Calculated properties

Formula	Symmetry	System	measured	Theory	Result
tetragonal InAlSb₂	#115	-0.75% isotropic strain within the (001) plane	-	GGA-PBE	a-axis length 4.508 Å; lattice constant c 6.465 Å; ρ_calc 4.871 g/cm³; average nearest-neighbor distance 2.742 Å; shortest bond length from Al to its first coordination sphere 2.709 Å; maximum first-shell bond length around aluminum 2.709 Å
rhombohedral In₂GaAlO₆	#146	-	-	GGA-PBE	a-axis length 5.290 Å; lattice constant c 13.94 Å; ρ_calc 6.226 g/cm³; average nearest-neighbor distance 1.996 Å; shortest bond length from Al to its first coordination sphere 1.948 Å; maximum first-shell bond length around aluminum 1.984 Å
trigonal In₂GaAl₃As₆	#156	-	-	GGA-PBE	a-axis length 4.145 Å; lattice constant c 20.52 Å; ρ_calc 4.512 g/cm³; average nearest-neighbor distance 2.513 Å
cubic La	#229	at 1 GPa	La (γ (bcc), Im-3m) at ambient pressure: a = 4.26 Å (above 865 °C); La (γ, Im-3m) at ambient pressure: density 5.97 g/cm³ (higher allotrope, not at 20 C)	r²SCAN	a-axis length 4.205 Å; ρ_calc 6.203 g/cm³; average nearest-neighbor distance 3.642 Å; shortest bond length from La to its first coordination sphere 3.642 Å; maximum first-shell bond length around lanthanum 3.642 Å; relative change in volume ΔV/V_0 -3.540 %
monoclinic CoNiSi₂	#4	-	-	GGA-PBE	a-axis length 4.459 Å; unit-cell parameter b 4.465 Å; lattice constant c 4.469 Å; ρ_calc 6.487 g/cm³; average nearest-neighbor distance 2.338 Å; lattice angle β of the conventional cell 90.29 deg
trigonal Cs₃Mn₂VO₈	#164	-	-	PBE+U	a-axis length 5.811 Å; lattice constant c 8.529 Å
TiSi3C4	P3m1	-3% uniaxial strain along [11-20]	-	LDA	a-axis length 3.112 Å; lattice constant c 10.31 Å; ρ_calc 3.527 g/cm³; average nearest-neighbor distance 1.876 Å; shortest bond length from C to its first coordination sphere 1.855 Å; maximum first-shell bond length around carbon 2.059 Å
orthorhombic In₃Al₂As₂Sb₃	#44	-3% strain applied along the [001] axis	-	GGA-PBE	a-axis length 4.482 Å; unit-cell parameter b 4.500 Å; lattice constant c 30.49 Å; ρ_calc 4.933 g/cm³; average nearest-neighbor distance 2.665 Å; shortest bond length from In to its first coordination sphere 2.688 Å